{"formula": "gaseous Fe(cod)⁺", "case": "quartet, cation of: (1,5-cyclooctadiene)iron", "xc": "ωB97X-D3(BJ)", "shortest center-to-ligand Fe-C distance [angstrom]": 2.143, "longest Fe(center)–C(ligand) distance [angstrom]": 2.163}